Computed values

Crystal, System, Theory, Remark, Cl 2p3/2 core-level binding energy relative to EF (calibrated against one experimental peak) [eV]
clean TiN(100) surface, "Cl atom (bonded to Ge, and to Ti of the surface; one of 4 alike) of intact adsorbed GeCl4, surface concentration Γ = 0.86 nm⁻²", r²SCAN ΔSCF on r²SCAN+rVV10 geometries, "its lab check passed, but had no case like this; partly dissociated, with a bond stretched by over 18%", 198.88